* an isolated pair of neutral V and I atoms, lowest electronic state found, head-on collision, by centre-of-mass energy: scalar-relativistic Hartree-Fock (remark: not checked against measurements) distance of closest approach at 1000 eV 0.617 Å, distance of closest approach at 3000 eV 0.4337 Å
* an isolated pair of neutral Mg and I atoms, lowest electronic state found, head-on collision, by centre-of-mass energy: scalar-relativistic CCSD(T) (remark: not checked against measurements) distance of closest approach at 1 eV 1.966 Å, distance of closest approach at 3 eV 1.856 Å, distance of closest approach at 10 eV 1.638 Å, distance of closest approach at 30 eV 1.355 Å, distance of closest approach at 100 eV 1.028 Å, distance of closest approach at 300 eV 0.783 Å
* an isolated pair of neutral Cl atoms, lowest electronic state found, head-on collision, by centre-of-mass energy: scalar-relativistic Hartree-Fock (remark: not checked against measurements) distance of closest approach at 1000 eV 0.4408 Å, distance of closest approach at 3000 eV 0.2786 Å
* an isolated pair of neutral Zn and Bi atoms, lowest electronic state found, head-on collision, by centre-of-mass energy: scalar-relativistic PBE0 (remark: not checked against measurements; lacks spin-orbit coupling, which matters here) distance of closest approach at 1 eV 2.166 Å, distance of closest approach at 3 eV 1.955 Å, distance of closest approach at 10 eV 1.692 Å, distance of closest approach at 30 eV 1.436 Å, distance of closest approach at 100 eV 1.161 Å
* an isolated pair of neutral Cu and I atoms, lowest electronic state found, head-on collision, by centre-of-mass energy: scalar-relativistic LDA (remark: not checked against measurements) distance of closest approach at 1 eV 1.737 Å, distance of closest approach at 3 eV 1.673 Å, distance of closest approach at 10 eV 1.530 Å, distance of closest approach at 30 eV 1.335 Å, distance of closest approach at 100 eV 1.089 Å, distance of closest approach at 300 eV 0.871 Å
* isolated neutral Al–Ir atom pair, lowest electronic state found, head-on collision, by centre-of-mass energy: scalar-relativistic PBE0 (remark: not checked against measurements; lacks spin-orbit coupling, which matters here) distance of closest approach at 1 eV 1.701 Å, distance of closest approach at 3 eV 1.636 Å, distance of closest approach at 10 eV 1.482 Å, distance of closest approach at 30 eV 1.277 Å, distance of closest approach at 100 eV 1.025 Å
* isolated neutral Sr–Y atom pair, lowest electronic state found, head-on collision, by centre-of-mass energy: scalar-relativistic CCSD(T) (remark: not checked against measurements; less sure, as one determinant describes the pair poorly) distance of closest approach at 1 eV 2.689 Å, distance of closest approach at 3 eV 2.291 Å, distance of closest approach at 10 eV 1.861 Å
* an isolated pair of neutral Rb and Bi atoms, lowest electronic state found, head-on collision, by centre-of-mass energy: scalar-relativistic MP2 (remark: not checked against measurements) distance of closest approach at 300 eV 0.992 Å, distance of closest approach at 1000 eV 0.734 Å, distance of closest approach at 3000 eV 0.530 Å